Calculated properties

mBJ predicts that MgTiO3 (R32) (remark: doubtful) has a hole mass (harmonic mean over directions) of 2.290 m_e. HSE06 predicts that NaLiZrF6 (P312) (remark: doubtful) has a hole mass (harmonic mean over directions) of 8.355 m_e.